First-principles data

Calculations on the gas-phase dissociative ionization e⁻ + AsEt2 → AsEt + C2H5⁺ + 2 e⁻ with B2GP-PLYP-D3(BJ)//ωB97X-D3(BJ) (remark: not checked against measurements) yield a thermochemical threshold energy at 0 K of 10.46 eV. Calculations on the gas-phase ion-pair formation e⁻ + ZrMe3 → ZrMe2⁺ + CH3⁻ + e⁻ with r2SCAN-D4//ωB97X-D3(BJ) (remark: not checked against measurements) yield a thermochemical threshold energy at 0 K of 9.33 eV. With r2SCAN-D4//ωB97X-D3(BJ), we obtain for the gas-phase dissociative electron attachment e⁻ + Ti(CF3)(OMe)3 → Ti(CF3)(OMe)2 + OCH3⁻ (remark: not checked against measurements) a thermochemical threshold energy at 0 K of 2.81 eV. With B2GP-PLYP-D3(BJ)//ωB97X-D3(BJ), we obtain for fragmentation of a free RhH molecule into Rh⁺ + H⁻ by inelastic electron scattering (remark: not checked against measurements; an atom's spin-orbit lowering may be too small) a thermochemical threshold energy at 0 K of 9.65 eV. With r2SCAN-D4//ωB97X-D3(BJ), we obtain for the gas-phase dissociative electron attachment e⁻ + Hf(OMe)4(CO) → Hf(OMe)4⁻ + CO (remark: not checked against measurements) a thermochemical threshold energy at 0 K of 0.73 eV. Calculations on the gas-phase dissociative ionization e⁻ + Cu(acac)(PF3) → Cu(PF3) + acac⁺ (rearranged) + 2 e⁻ (acac: acetylacetonato) with r2SCAN-D4//ωB97X-D3(BJ) (remark: not checked against measurements) yield a thermochemical threshold energy at 0 K of 13.03 eV. Calculations on the gas-phase dissociative ionization e⁻ + GaMe2F → GaMeF⁺ + CH3 + 2 e⁻ with r2SCAN-D4//ωB97X-D3(BJ) (remark: not checked against measurements) yield a thermochemical threshold energy at 0 K of 10.34 eV. With ωB97M-V//ωB97X-D3(BJ), we obtain for the gas-phase electron-impact dissociative ionization e + SiF3(OSiH3) → SiF3⁺ + SiH3O + 2e (remark: not checked against measurements) a thermochemical threshold energy at 0 K of 15.19 eV.